{"compound": "amorphous InGaZnO_x (In/Ga/Zn molar ratio 2/3/1)", "system": "Zn atom (bonded to 4 O; to 5 O without the defect; 3.56 Å from the defect) at interstitial H (charge -1; as H on metal; nearest metals Zn at 1.6 Å, Ga at 1.7 Å, Ga at 3.2 Å, Ga at 3.5 Å and Zn at 3.6 Å)", "method": "r2SCAN meta-GGA", "remark": "such values missed their lab check; a learned potential made the glass; usually not the lowest form at this charge", "⁶⁷Zn quadrupole coupling constant (C_Q) [MHz]": 26.1, "quadrupolar asymmetry": 0.56}
{"compound": "unpassivated (0001) face of hexagonal La2O3", "system": "ordered monolayer of the carboxylic acid C13H26O2 (R-COOH → RCOO* + H*, R = dodecyl, H* on a surface anion), surface density 4.99 molecules per nm², 2 in each cell", "method": "optB88-vdW on rev-vdW-DF2 geometries", "remark": "this kind of calculation missed its lab check; such changes were mostly too negative; includes a rearrangement of the surface", "Φ_coated − Φ_uncoated (step in E_vac at zero band bending) [eV]": -0.42}
{"compound": "GaN in the flat-layer P6_3/mmc-type hexagonal structure (planarity imposed), with Sr on 8.33% and Si on 8.33% of cation sites", "system": "unstressed, disorder represented by a single Ga40Sr4Si4N48 quasirandom cell", "method": "DFT-LDA", "remark": "the same calculation in HSE06 missed its lab check", "calculated electronic band gap (counting any defect levels) [eV]": 1.42}
{"compound": "gas-phase ion-pair production with cation rearrangement (e⁻ + MgCl(NiPr2) → Mg(NiPr2)⁺ + Cl⁻ + e⁻)", "method": "PBE0-D3(BJ)//ωB97X-D3(BJ)", "remark": "not checked against measurements", "0 K thermochemical threshold energy [eV]": 7.80}
{"compound": "amorphous-phase Ga2O3", "system": "O atom (bonded to 3 Ga; 2.38 Å from the defect) at interstitial H (charge -1; as H on metal; nearest metals Ga at 1.7 Å, Ga at 1.9 Å, Ga at 2.8 Å, Ga at 3.2 Å and Ga at 3.3 Å)", "method": "HSE06 on r2SCAN geometries", "remark": "such values missed their lab check; a learned potential made the glass; usually not the lowest form at this charge", "oxygen-17 quadrupolar coupling C_Q [MHz]": 5.70}
{"compound": "an adlayer of acac on Ir(100)", "system": "1.86 nm² cell, acac: acetylacetonate", "method": "rev-vdW-DF2", "remark": "not checked against measurements", "adlayer energy of formation normalized per adsorbate, 0.5 adsorbates per nm², reference gases CH4, H2O and H2 [eV]": 3.56, "adlayer energy of formation normalized per adsorbate, 1.1 adsorbates per nm², reference gases CH4, H2O and H2 [eV]": 3.50, "adlayer energy of formation normalized per adsorbate, 1.6 adsorbates per nm², reference gases CH4, H2O and H2 [eV]": 3.50, "adlayer energy of formation normalized per adsorbate, 2.1 adsorbates per nm², reference gases CH4, H2O and H2 [eV]": 3.65, "adlayer energy of formation normalized per adsorbate, 2.7 adsorbates per nm², reference gases CH4, H2O and H2 [eV]": 3.72, "adlayer energy of formation normalized per adsorbate, 3.2 adsorbates per nm², reference gases CH4, H2O and H2 [eV]": 4.12}
{"compound": "rock-salt magnesium monoxide", "system": "pair made of a Ti dopant on a Mg site and a Sc dopant on a Mg site, charge 0, spin 3/2, about C2v symmetry, nucleus: Sc with 6 O at 2.12 to 2.22 Å, part of the defect, 2.71 Å from the atom with the most spin", "method": "r2SCAN on HSE06 geometries", "remark": "transition-metal guests' couplings missed their lab check; the orbital term is left out, and may be large", "scandium-45 isotropic hyperfine constant [MHz]": 0.37, "b(⁴⁵Sc) (where A_∥ = a + 2b) [MHz]": 6.01}
{"compound": "the aqueous cleavage of the Si-O bond of Si(CH2Cl)(CH3)2-OSiH3 (a cluster model of a silylated oxide or low-k film) by F⁻", "system": "3 further explicit waters, etchant at 1 mol/L, associative path", "method": "LC-ωPBE-D3(BJ)/SMD//B3LYP-D4", "remark": "this method missed its lab check; the change with temperature is unreliable", "log10 of the reaction rate per bond in 1/s from the Eyring equation at 80 °C with 1 M etchant": -2.7}
{"compound": "H at an interstitial site in amorphous In-Al-Zn oxide (In:Al:Zn = 3:1:2 at. ratio)", "system": "total charge -1, hydroxyl with metal–O distances 1.84 Å (Al), 2.06 Å (Zn), 2.44 Å (In), H lying 1.52 Å from the nearest other O", "method": "r2SCAN meta-GGA", "remark": "a learned potential made the glass; this method's wavenumbers just missed their lab check", "harmonic ν(O-H) [1/cm]": 2670, "d_O-H [Å]": 1.018, "net atomic charge of H from Bader analysis [e]": 0.63}
{"compound": "hydroxylated α-Al2O3(0001) termination with 15.3 μ-OH/nm²", "system": "adsorbed product of the step O-H* + O-Si(OEt)3* → (O)2Si(OEt)2* + EtOH (earlier: Si(OEt)4 binds at O-H and loses OEt as EtOH), at a coverage of 0.73/nm²", "method": "r2SCAN on r2SCAN+rVV10 geometries", "remark": "the product may have lower forms", "adsorbate-induced vacuum level shift relative to the adsorbate-free surface [eV]": 0.07}
{"compound": "zirconium(IV) silicate", "space_group": "I41/amd", "system": "Pt in an interstitial position", "method": "r2SCAN meta-GGA", "remark": "the spin is unsure; a lower state may be missing", "number of unpaired electrons per defect of charge +4": 0.0, "number of unpaired electrons per defect of charge +3": 1, "number of unpaired electrons per defect of charge +2": 0.0, "number of unpaired electrons per defect of charge +1": 1, "number of unpaired electrons per defect of charge 0": 0.0, "number of unpaired electrons per defect of charge -2": 0.0}
{"compound": "(101) face of alpha-cristobalite (SiO2) bearing 4.9 OCH3 groups per square nanometer", "system": "O atom (in OH; bonded to H, and to C of the surface; donating an H bond to O) of reacted atomic O (turned into OH (with H from the slab, on C)), at a coverage of 0.61/nm²", "method": "PBEsol ΔSCF on r2SCAN+rVV10 geometries", "remark": "not checked against measurements; other products may be lower", "E_B(O 1s) − E_B(O 1s of O bonded to 2 H in gas-phase H2O) [eV]": -2.65}
{"compound": "bare anatase-phase TiO2 (101) substrate", "system": "F atom (in ClF2; bonded to Cl; F-Cl 1.73 Å) of reacted ClF3 (split into ClF2 (on O) and F (on Ti)), at a coverage of 0.86/nm²", "method": "r2SCAN ΔSCF on r2SCAN+rVV10 geometries", "remark": "not checked against measurements; other products may be lower", "ΔBE F 1s vs. gaseous ClF3 reference averaged over 3 F atoms bonded to Cl [eV]": -3.34, "ΔBE_i(F 1s) vs. gas-phase ClF3 (F bonded to Cl), mean over 3 such atoms [eV]": -1.21, "core-hole screening (final-state) term of the F 1s shift relative to F bonded to Cl in gaseous ClF3, a 3-atom average [eV]": -2.13}
{"compound": "rhombohedral barium metatitanate", "system": "Pd dopant on a Ti site", "method": "G₀W₀@r2SCAN + r2SCAN relaxation energies", "remark": "less sure for a partly filled d or f shell; a charge may not be stable; the host's gap is unsure; not converged with the cell's size; not checked against measurements", "acceptor level (−/0) above E_v [eV]": 2.03}
{"compound": "amorphous In-Ga-Zn oxide (In:Ga:Zn = 1:2:1)", "system": "O atom (bonded to 1 In and 2 Ga; 3.30 Å from the defect) at an O vacancy with one H 3.5 Å away (charge -1; as H on metal; the missing O was bonded to 1 In and 2 Ga; the metals nearest to the vacant site are In at 1.5 Å, Ga at 1.7 Å, In at 2.6 Å, Ga at 2.9 Å and Ga at 3.2 Å)", "method": "r2SCAN meta-GGA", "remark": "not checked against measurements; a learned potential made the glass; metals trap two of the electrons, and in HSE06 such forms are almost never as stable as charge +1; without the cell's charged background, about 0.2 eV higher per unit of positive charge; with the core hole its sign may differ", "initial-state O 1s binding energy relative to the average for oxygen in the defect-free film [eV]": -0.02, "initial-state chemical shift of the O 1s XPS binding energy from the same atom's defect-free value [eV]": -0.36}
{"compound": "Cr at the coincidence interface of Cu(111) with N-terminated WC-type TaN(0001)", "system": "one solute atom per 0.66 nm², matched at 4:3 surface cells, rotated by 30°, TaN strained by -0.6% and -0.6%", "method": "RPBE", "remark": "the same calculation in r2SCAN missed its lab check; an idealized interface, with no sites tried inside the TaN; the two sides sheared, so it depends on the coverage; the fracture surfaces are metastable", "free-surface minus interface segregation energy per solute atom (Rice-Wang, negative = embrittling), with the solute on the Cu fracture surface [eV]": 1.43}
{"compound": "4H-carborundum", "system": "pair made of O in an interstitial position and a Si monovacancy, Si site with quasi-cubic stacking, spin magnetic moments of 1 μB in the -1 charge state and 0 μB in the -2 charge state, with the -1 state in a metastable atomic configuration", "method": "HISS", "remark": "the same atoms are lower as another defect; this method missed its lab check", "double acceptor level (2−/−) above E_v [eV]": 3.00, "double acceptor level (2−/−) below E_c [eV]": 0.68}
{"compound": "polar orthorhombic hafnium(IV) oxide", "space_group": "Pca21", "system": "pair made of a N dopant on an O site and an Al dopant on a Hf site, charge +1, at a 3-fold site of O, C1 symmetry, atom: the defect's Al, with 4 O and 1 N as neighbours", "method": "r2SCAN meta-GGA", "largest wavenumber from the one-atom partial Hessian (rest of the lattice frozen) [1/cm]": 533, "single-atom vibrational frequency along the axis of intermediate stiffness with all other atoms frozen [1/cm]": 419, "Einstein wavenumber along the softest principal axis (all other atoms fixed) [1/cm]": 303}
{"compound": "α-AlF3(01-12) with one added AlF3 unit", "system": "ligand transfer F* + GeCl4 → Cl* + GeFCl3, which hands Cl to the added Al atom (originally bonded to 5 F), 1.92 nm² cell", "method": "ωB97M-V//r2SCAN+rVV10", "remark": "r2SCAN+rVV10 missed its lab check on barriers; a higher saddle may lie on the way; a lower path may exist; the barrier may be largely the molecule's release from another site; the product has a lower form", "largest cumulative energy rise from any state to a later one on the reaction and desorption pathway [eV]": 1.47}
{"compound": "gas-phase abstraction Ru(cod)(CO)3 + H → Ru(cyclo[CH2CH2CHCHCH2CHCHCH])(CO)3 + H2", "system": "cod: 1,5-cyclooctadiene", "method": "ωB97M-V//ωB97X-D3(BJ)", "remark": "this method missed its lab check on transition metals' reaction enthalpies", "ΔH_r(T = 298 K) [kJ mol⁻¹]": -78.4, "Gibbs free energy change for the reaction at 100 °C and 1 bar [kJ mol⁻¹]": -87.7, "Gibbs free energy change for the reaction at 200 °C and 1 bar [kJ mol⁻¹]": -90.3, "Gibbs free energy change for the reaction at 300 °C and 1 bar [kJ mol⁻¹]": -93.0, "Gibbs free energy change for the reaction at 400 °C and 1 bar [kJ mol⁻¹]": -95.7}
{"compound": "Ru at the Σ7 (321)[-111] symmetric tilt grain boundary in bcc Mo", "system": "substituting for Mo, 2.69 solute atoms per nm²", "method": "LAK + Landauer transport", "remark": "the same calculation in r2SCAN missed its lab check on pure metals' clean boundaries; the solute changed the boundary's structure; may not be converged", "ΔRA relative to the clean boundary [fΩ m²]": 0.061, "resistance-area product [fΩ m²]": 0.863, "mean electron reflection probability [%]": 49.7, "area-normalised Landauer conductance, G/A [×10¹⁵ S/m²]": 0.5758}
{"compound": "wurtzite AlN", "space_group": "P63mc", "system": "Ge on Al's site next to a vacancy of N, net spin 0 μB at charge 0 and 1 μB at charge -1, in a metastable form at charge 0", "method": "DD-r2SCAN", "remark": "one charge is never the lowest (negative U); such values missed their lab check", "luminescence band width at 0 K for capture of a hole by the defect with charge -1 [eV]": 0.54}
{"compound": "bimolecular oxidative-addition reaction between IrH(PF3)3(g) and Si2H6(g) producing IrH(SiH3)2(PF3)3(g)", "method": "ωB97X-D3(BJ)", "entropy of the singlet transition state relative to the separated reactants at 298 K and 1 bar [J/(mol K)]": -175.8, "ZPVE term in the enthalpy barrier for the singlet channel with respect to infinitely separated reactants [kJ mol⁻¹]": 5.9}
{"compound": "niobium at the coincidence-lattice interface between the (001) faces of Mo and TiN", "system": "solute replacing Mo, d = 1.2 Å from the interface plane, solute density 1/0.79 nm⁻², coincidence cell 8:9, twist 45°, ε(TiN) = -0.7%, -0.7%", "method": "r2SCAN meta-GGA", "remark": "not checked against measurements; an idealized interface, with no sites tried inside the TiN", "dopant or impurity segregation energy, bulk Mo substitutional site as zero (negative if trapped) [eV]": -0.11}
{"compound": "the gas-phase abstraction SiH3N(CH3)2 + Br → SiH3N(CH2)(CH3) + HBr", "method": "collision-limit rate theory on PW6B95-D3(BJ)//ωB97X-D3(BJ)", "remark": "no saddle was found, and the real rate may be far lower", "upper bound on log10(k_∞/cm³ molecule⁻¹ s⁻¹) at 100 °C": -9.9, "upper bound on log10(k_∞/cm³ molecule⁻¹ s⁻¹) at 200 °C": -9.6, "upper bound on log10(k_∞/cm³ molecule⁻¹ s⁻¹) at 300 °C": -9.5, "upper bound on log10(k_∞/cm³ molecule⁻¹ s⁻¹) at 400 °C": -9.4}
{"compound": "monoclinic zirconium(IV) oxide", "space_group": "P21/c", "system": "pair made of a Cl dopant on an O site and a Ca dopant on a Zr site, charge 0, spin 1/2, on the O site with 3 Zr at a mean 2.09 Å, about C1 symmetry, nucleus: Zr with 6 O at 2.06 to 2.19 Å and 1 Cl at 2.48 Å, 4.42 Å from the atom with the most spin", "method": "PBEsol on HSE06 geometries", "remark": "this charge is never the stable one; the isotropic part lacks core polarization", "b(⁹¹Zr) (axial hf coupling, A∥ = a + 2b) [MHz]": -1.01}
{"compound": "amorphous Ga-Zn oxide (Ga:Zn = 1:1)", "system": "O atom (bonded to 1 Ga and 3 Zn; 2.90 Å from the defect) at an O vacancy holding one H (charge +1; as H on metal; the missing O was bonded to 1 Ga and 3 Zn; nearest metals Zn at 1.7 Å, Zn at 2.0 Å, Ga at 2.1 Å, Zn at 2.9 Å and Ga at 3.4 Å)", "method": "r2SCAN meta-GGA", "remark": "such values missed their lab check; a learned potential made the glass", "oxygen-17 quadrupolar coupling C_Q [MHz]": -3.20, "quadrupolar asymmetry": 0.52}
{"compound": "amorphous In-Ga mixed oxide with a molar In-to-Ga ratio of 3:1", "system": "O atom (bonded to 4 In at 2.14 to 2.25 Å), quenched structure 6, no defects", "method": "LAK on r2SCAN geometries", "remark": "such values missed their lab check; a learned potential made the glass", "oxygen-17 quadrupolar coupling C_Q [MHz]": -1.86}
{"compound": "Ti2AlN", "space_group": "P63/mmc", "system": "C trapped at a vacancy of Al, C next to 3 Ti and 2 Al, including the vacancy's formation, C taken from CH4 with release of H2, removed Al referred to the pure element", "method": "PBEsol on rescaled r2SCAN geometries", "remark": "not checked against measurements; a site further from the vacancy may bind it more", "solution energy E_sol excluding zero-point energy [eV]": 5.13, "heat of solution with the ZPE correction calculated in r2SCAN [eV]": 4.55}
{"compound": "single HF molecule on suspended 1H-MoS2 monolayer with two V_S, upper and lower face, at the nearest possible sites", "method": "r2SCAN+rVV10", "remark": "r2SCAN+rVV10 missed its lab check on the few such cases measured; one such state, which may not be the lowest", "dissociative chemisorption energy with respect to the gas-phase reference [eV]": -1.53}
{"compound": "C on Se's site beside C on Se's site in the same plane in free-standing monolayer 2H-WSe2", "method": "rev-vdW-DF2", "remark": "such values missed their lab check", "acceptor level (−/0) above E_v [eV]": 0.99, "acceptor level (−/0) below E_c [eV]": 0.60, "CTL (0/-1) w.r.t. vacuum [eV]": -4.32, "double acceptor level (2−/−) above E_v [eV]": 1.90, "double acceptor level (2−/−) below E_c [eV]": -0.30, "CTL (-1/-2) w.r.t. vacuum [eV]": -3.42}
{"compound": "intermediate on the aqueous Br2 oxidation pathway for the In-As bond of the In(OH)2(H2O)-AsH2 cluster representing InAs", "system": "3 further explicit waters, etchant at 1 mol/L, multistep oxidation; at this point: with the bond whole and no new group other than water on the metal after the oxidant has split", "method": "ωB97M-V/SMD//B3LYP-D4", "Wiberg bond order (WBO) of the indium–arsenic bond to the leaving group": 0.30}